First-principles data

Formula, Symmetry, Method, Volume [A^3/atom]
potassium iridium boride K3IrB, P4/nmm, r2SCAN, 41.4
MgIn2P12N22, Pm, HSE06, 10.8